DFT results

| Crystal | Space group | Case | Method | K0 [GPa] | expt. |
|---|---|---|---|---|---|
| WO3 | P4/nmm | - | DFT-PBEsol | 188 | WO3 (P21/c): bulk modulus = 27 GPa |
| tin silicide (SnSi3) | P-4m2, tetragonal | at the lattice parameters of GeSi3 | DFT-PBEsol | 123 | - |